Calculated properties

1. IrPt4Pd3 (I4/mmm), (100) surface, 7.8 Å film: r2SCAN density of states within about 0.2 eV of the Fermi level 1.601 states/eV per atom
2. Mg4Pd5Au (P4/mmm), (110) surface, 9.1 Å film: r2SCAN+rVV10 (remark: doubtful) density of states within about 0.2 eV of the Fermi level 0.354 states/eV per atom
3. HfNiGe2 (P4/nmm), (100) surface, 3.8 Å film: HISS+SOC (remark: doubtful) density of states within about 0.2 eV of the Fermi level 0.632 states/eV per atom
4. Co₅Se₈ (F-43m), (001)-oriented surface, slab thickness = 9.7 Å: HSE06 density of states within about 0.2 eV of the Fermi level 0.199 states/eV per atom
5. LaPdCd (P-62m), (10-10)-oriented surface, slab thickness = 6.6 Å: r2SCAN density of states within about 0.2 eV of the Fermi level 0.768 states/eV per atom
6. SrAg₂Al₂ (P4/nmm): HSE12s density of states within about 0.2 eV of the Fermi level 0.428 states/eV per atom
7. SrCu₂As₂, (100) slab, thickness t ≈ 11 Å (ordered-cell indices): r2SCAN density of states within about 0.2 eV of the Fermi level 0.313 states/eV per atom
8. Ba₇Sr₄Ca, (10-10) slab, ~12 Å thick, indexed on the ordered crystal's axes, outermost Ba replaced by Eu: r2SCAN density of states within about 0.2 eV of the Fermi level 0.921 states/eV per atom, spin polarisation near the Fermi level 5.35 %, largest spin moment on one atom 7.467 μB